Relaxed structures from a DFT study of In on Ga's site next to interstitial Li in Ga2O3 (C2/m); on the Ga site with 6 O at 1.94 to 2.07 Å

They can include metastable forms, forms that only their symmetry keeps from distorting, and reference structures, such as a clean host or a free molecule. Many lattices were held, and may come from another functional. Learned potentials proposed many of the starting structures, and made any amorphous part.

A supercell with the defect (67 Ga, 1 In, 1 Li and 102 O atoms, charge +1), relaxed in r2SCAN:
171
Lattice="-3.3507 -4.5598 -11.2842 -1.3888 -12.1593 5.641 -10.8679 6.0797 -5.6454" pbc="T T T"
Ga -13.506 1.511 -15.265
O -13.056 -4.567 -13.509
O -13.053 -1.533 -13.502
O -13.019 1.503 -13.494
Ga -10.188 -3.039 -12.96
Ga -10.214 -0.01 -12.964
O -9.175 -4.545 -12.659
O -9.198 -1.517 -12.652
Ga -13.412 -3.053 -12.35
Ga -13.385 -6.091 -12.345
Ga -13.404 -0.011 -12.346
O -11.495 -6.091 -11.66
O -11.529 -3.052 -11.664
O -5.38 -4.552 -11.63
O -11.527 -0.008 -11.643
O -13.538 -4.581 -10.963
O -13.544 -7.617 -10.943
O -7.438 -6.067 -10.929
O -7.427 -3.022 -10.899
O -13.577 -1.513 -10.95
Ga -11.665 -7.608 -10.251
Ga -11.668 -4.573 -10.27
Ga -11.735 -1.547 -10.26
Ga -11.685 -10.639 -10.234
Ga -5.55 -6.082 -10.24
Ga -5.536 -3.06 -10.223
Ga -11.752 1.529 -10.237
O -9.844 -1.59 -9.951
O -9.766 -7.613 -9.912
O -3.644 -6.08 -9.914
O -9.776 -4.571 -9.925
O -9.862 1.563 -9.943
Ga -9.005 -0.007 -9.738
Ga -8.77 -9.132 -9.614
Ga -8.778 -6.089 -9.634
Ga -8.786 -3.06 -9.622
O -12.059 -12.168 -9.092
O -12.041 -9.121 -9.082
O -5.912 -7.599 -9.085
O -12.047 -6.085 -9.095
O -5.91 -4.563 -9.072
O -12.088 -3.067 -9.097
O -12.041 -0.014 -9.09
O -12.069 3.053 -9.077
O -5.815 -1.513 -9.038
Li -6.901 -0.113 -8.622
O -8.32 -6.065 -7.859
O -8.318 -3.023 -7.853
O -8.492 -0.005 -7.917
O -8.338 -12.179 -7.816
O -8.3 -9.13 -7.835
Ga -5.412 -10.66 -7.337
Ga -11.573 -9.125 -7.306
Ga -5.441 -7.598 -7.317
Ga -11.569 -6.079 -7.318
Ga -5.444 -4.588 -7.3
Ga -11.596 -3.051 -7.326
Ga -11.589 -0.003 -7.311
Ga -11.59 3.045 -7.309
Ga -5.318 -1.572 -7.235
O -4.433 -12.178 -7.009
O -10.595 -10.66 -7.016
O -4.466 -9.126 -6.989
O -10.579 -7.601 -7.026
O -4.436 -6.091 -7.017
O -10.58 -4.554 -7.029
O -4.396 -3.104 -6.996
O -10.607 -1.532 -7.025
O -10.601 1.524 -7.021
O -10.572 4.551 -7.019
Ga -8.689 -13.685 -6.652
Ga -8.7 -10.654 -6.69
Ga -8.68 -7.583 -6.71
Ga -8.675 -4.553 -6.697
Ga -2.498 -3.058 -6.687
Ga -8.714 -1.531 -6.677
Ga -8.705 1.533 -6.688
O -6.77 -1.483 -6.055
O -6.752 -13.694 -5.995
O -6.772 -10.744 -6.042
O -12.905 -9.115 -5.997
O -6.793 -7.513 -6.036
O -12.884 -6.077 -5.987
O -6.781 -4.531 -6.003
O -6.779 1.499 -6.03
O -8.928 -9.147 -5.323
O -8.842 -6.06 -5.295
O -2.719 -4.565 -5.283
O -8.831 -3.02 -5.296
O -2.693 -1.52 -5.276
O -8.836 0.001 -5.319
O -8.833 3.028 -5.303
O -8.849 -12.188 -5.187
Ga -6.752 -12.205 -4.73
Ga -13.078 -7.589 -4.585
Ga -6.95 -6.026 -4.598
Ga -6.943 -3.013 -4.607
Ga -6.934 0.013 -4.615
Ga -6.948 3.042 -4.601
In -6.926 -9.123 -4.544
O -5.019 -15.2 -4.253
O -4.926 -12.158 -4.259
O -11.179 -7.573 -4.266
O -5.034 -6.073 -4.262
O -11.161 -4.55 -4.27
O -5.036 -3.011 -4.287
O -11.162 -1.516 -4.278
O -5.029 0.012 -4.26
O -11.164 1.52 -4.275
O -4.882 -9.129 -4.207
Ga -3.975 -13.708 -3.969
Ga -10.226 -9.106 -3.987
Ga -10.161 -6.067 -3.978
Ga -4.056 -4.539 -3.973
Ga -10.166 -3.034 -3.985
Ga -4.024 -1.504 -3.97
Ga -10.166 0.002 -3.998
Ga -10.168 3.039 -3.991
Ga -3.906 -10.65 -3.939
Ga -3.986 -7.56 -3.948
O -7.299 -1.497 -3.46
O -7.305 1.522 -3.454
O -7.354 -7.455 -3.359
O -7.294 -4.515 -3.44
O -7.248 -10.836 -3.333
O -3.547 -13.691 -2.189
O -3.527 -10.642 -2.155
O -9.699 -9.135 -2.228
O -3.532 -7.569 -2.174
O -9.702 -6.081 -2.204
O -3.56 -4.543 -2.206
O -9.687 -3.047 -2.215
O -3.555 -1.509 -2.199
O -3.564 1.533 -2.177
Ga -6.822 -4.536 -1.665
Ga -6.814 -1.506 -1.685
Ga -6.722 -10.635 -1.561
Ga -6.818 -7.545 -1.616
O -5.806 -9.075 -1.402
O -11.952 -4.571 -1.364
O -5.821 -3.021 -1.382
O -5.771 -12.18 -1.31
O -5.813 -6.041 -1.341
Ga -10.053 -7.6 -1.058
Ga -3.874 -12.168 -1.017
Ga -3.9 -9.099 -1.023
Ga -3.916 -6.055 -1.028
Ga -10.04 -4.566 -1.049
Ga -3.921 -3.029 -1.042
Ga -3.917 0.001 -1.04
O -8.152 -4.572 -0.359
O -2.041 -3.031 -0.35
O -2.03 -9.113 -0.343
O -8.169 -7.61 -0.346
O -2.037 -6.068 -0.347
O -4.088 -10.624 0.374
O -4.094 -7.596 0.373
O -10.216 -6.087 0.352
O -4.089 -4.549 0.362
Ga -2.2 -7.597 1.04
Ga -2.203 -4.556 1.042
Ga -2.196 -10.633 1.053
O -6.424 -9.129 1.355
O -6.424 -6.091 1.39
Ga -5.413 -10.634 1.69
Ga -5.429 -7.611 1.68
O -2.569 -12.146 2.214
O -2.563 -9.112 2.206
O -2.565 -6.08 2.196
Ga -2.085 -12.165 3.984
Ga -2.066 -9.139 3.961
